Cu2GeS3 (space group Fdd2), P substituting for S (site 1 of 3), 1 in 12 by DFT (r2SCAN) => substitution energy E<sub>sub</sub> 1.12 eV
Ba<sub>2</sub>Au (space group I4/mmm, #139), lanthanum substitutional on barium, site fraction 1/18 by DFT-PBEsol => substitution energy E<sub>sub</sub> 0.29 eV
In5Ga3TeSe7 (space group P3m1), Al substituting for In (site 5 of 5), 1 in 15 by r2SCAN+D3(BJ) => substitution energy E<sub>sub</sub> -0.40 eV
orthorhombic lanthanum scandium oxide, selenium substitutional on oxygen (4-fold site), site fraction 1/24 by SevenNet-0+D3(BJ) (machine-learned potential) => substitution energy E<sub>sub</sub> 4.69 eV
Mg9LaY2 (space group R-3m), Sr substituting for La, 1 in 4 by DFT-PBEsol => substitution energy E<sub>sub</sub> -0.02 eV
SnGe<sub>5</sub> (space group P2<sub>1</sub>, #4), indium substitutional on germanium (site 5 of 5), site fraction 1/20 by hybrid DFT (HSE06) => substitution energy E<sub>sub</sub> 0.59 eV
stannite CZGS, carbon substitutional on zinc, site fraction 1/5 by DFT (LDA) (remark: doubtful: it includes the strain energy of another functional's geometry) => substitution energy E<sub>sub</sub> 5.83 eV
ordered Mg<sub>0.5</sub>Zn<sub>0.5</sub>Ga<sub>3</sub> (space group P4/mmm, #123), tin substitutional on gallium (next to 8 Ga, 2 Mg and 2 Zn), site fraction 1/24 by hybrid DFT (HSE06) (remark: doubtful) => substitution energy E<sub>sub</sub> 0.31 eV
GeSiC (space group I-4m2, #119), arsenic substitutional on silicon, site fraction 1/10 by SCAN+rVV10 (remark: doubtful: it includes the strain energy of another functional's geometry) => substitution energy E<sub>sub</sub> 1.37 eV
Ni<sub>6</sub>CuIn<sub>5</sub> (space group P-6m2, #187), cadmium substitutional on indium (site 2 of 4), site fraction 1/15 by DFT (r2SCAN) => substitution energy E<sub>sub</sub> 0.49 eV
MoCoGa (space group F-43m, #216), manganese substitutional on cobalt, site fraction 1/8 by r2SCAN+rVV10 (remark: doubtful) => substitution energy E<sub>sub</sub> 1.16 eV
MgLa2GeO6 (space group R-3), Cd substituting for Mg, 1 in 4 by DFT-PBEsol (remark: doubtful: two programs disagree under PBEsol) => substitution energy E<sub>sub</sub> 4.48 eV
ZnAlNO (space group Pmc2<sub>1</sub>, #26), arsenic substitutional on oxygen, site fraction 1/8 by DFT-PBEsol => substitution energy E<sub>sub</sub> 7.12 eV
La<sub>2</sub>Pd<sub>4</sub>GaAs<sub>3</sub> (space group C222, #21), silver substitutional on palladium (site 3 of 3), site fraction 1/12 by DFT-PBEsol => substitution energy E<sub>sub</sub> 1.29 eV
TiTaAlC (space group P-6m2, #187), vanadium substitutional on titanium, site fraction 1/8 by hybrid DFT (HSE06) => substitution energy E<sub>sub</sub> 0.76 eV
BiTaO4 (space group P-1), K substituting for Bi (site 2 of 2), 1 in 4 by DFT (r2SCAN) => substitution energy E<sub>sub</sub> 1.70 eV
Nb<sub>4</sub>BSi (space group P4/mcc, #124), tungsten substitutional on niobium, site fraction 1/16 by DFT (r2SCAN) (remark: doubtful: the cells may differ in a second way, such as a distortion that only some of them made, so their differences needn't come from the stated change) => substitution energy E<sub>sub</sub> 0.43 eV
La<sub>5</sub>SiTe<sub>4</sub> (space group I4/m, #87), barium substitutional on lanthanum (next to 2 Si and 4 Te), site fraction 1/20 by mBEEF (remark: doubtful: it includes the strain energy of another functional's geometry) => substitution energy E<sub>sub</sub> 0.15 eV
TiAu8 (space group I4/mmm), Pd substituting for Au (next to 11 Au and 1 Ti), 1 in 24 by DFT (r2SCAN) => substitution energy E<sub>sub</sub> -0.42 eV
nickel monosilicide (NiSi) (space group Pmmn, #59), palladium substitutional on nickel, site fraction 1/16 by DFT (r2SCAN) => substitution energy E<sub>sub</sub> 0.28 eV
Y<sub>3</sub>Co<sub>2</sub>Sn<sub>3</sub> (space group P-1, #2), lead substitutional on tin (3-fold site), site fraction 1/12 by AM05 (remark: doubtful: it includes the strain energy of another functional's geometry) => substitution energy E<sub>sub</sub> 0.84 eV
scandium sesquiselenide (Sc<sub>2</sub>Se<sub>3</sub>) (space group C2/c, #15), titanium substitutional on scandium (site 1 of 2), site fraction 1/12 by r2SCAN+rVV10 (remark: doubtful: it includes the strain energy of another functional's geometry) => substitution energy E<sub>sub</sub> 1.87 eV
Ti<sub>3</sub>IrRh<sub>2</sub> (space group P4/mmm, #123), hafnium substitutional on titanium (next to 4 Ir, 4 Rh and 4 Ti), site fraction 1/12 by DFT-PBEsol => substitution energy E<sub>sub</sub> 0.03 eV
Hf<sub>3</sub>Ni<sub>4</sub>Ge<sub>2</sub>Si<sub>2</sub> (space group C2/m, #12), indium substitutional on silicon, site fraction 1/6 by hybrid DFT (HSE06) => substitution energy E<sub>sub</sub> 2.16 eV
Zr2Pt9Sn (space group P4/mmm), Ni substituting for Pt (site 2 of 4), 1 in 18 by PET-OMat-S (machine-learned potential) => substitution energy E<sub>sub</sub> 0.72 eV
Ni<sub>3</sub>Au<sub>4</sub> (space group I4/mmm, #139), gallium substitutional on gold (13-fold site), site fraction 1/20 by PET-OMat-S (machine-learned potential) => substitution energy E<sub>sub</sub> -0.69 eV
anticotunnite dimagnesium silicide, copper substitutional on magnesium (12-fold site), site fraction 1/16 by optPBE-vdW => substitution energy E<sub>sub</sub> 0.30 eV
tetragonal iron hemiboride (space group I4/mcm, #140), antimony substitutional on iron, site fraction 1/16 by hybrid DFT (HSE06) (remark: doubtful: the cell isn't fully relaxed) => substitution energy E<sub>sub</sub> 3.06 eV
MgLa<sub>4</sub>Ru (space group F-43m, #216), manganese substitutional on ruthenium, site fraction 1/4 by hybrid DFT (HSE06) (remark: doubtful: it includes the strain energy of another functional's geometry) => substitution energy E<sub>sub</sub> 1.66 eV
T′-phase lanthanum copper oxide, rhodium substitutional on copper, site fraction 1/5 by vdW-DF2 (remark: doubtful: it includes the strain energy of another functional's geometry) => substitution energy E<sub>sub</sub> 0.45 eV
Ag3InAl2Se6 (space group I-4), Pb substituting for Al (site 3 of 3), 1 in 4 by PET-MAD-S 1.6+D3(BJ) (machine-learned potential) => substitution energy E<sub>sub</sub> 2.21 eV
YPdZn4 (space group F-43m), Zr substituting for Y, 1 in 4 by vdW-DF-cx (remark: doubtful: it includes the strain energy of another functional's geometry) => substitution energy E<sub>sub</sub> 0.87 eV